* Cl substituting for Si at the coincidence interface of B20 CoSi(001) with TiN(001), energetically preferred site, 0.77 nm² of interface per solute atom, 4:9 surface cells matched at 0°, mismatch strain of -2.4% and -2.4% taken up by TiN: r2SCAN meta-GGA (remark: an idealized interface, with no sites tried inside the TiN; r2SCAN probably overstates its magnetism; the host has moments that may be an artifact; the interface was relaxed in a higher electronic state) closest Cl-Co separation at the solute atom 2.12 Å, closest Cl-Ti separation at the solute atom 2.31 Å, closest Cl-N separation at the solute atom 2.73 Å, atoms-in-molecules (AIM) charge of the Cl solute atom -0.65 e, Voronoi polyhedral volume of the Cl solute atom 13.9 Å^3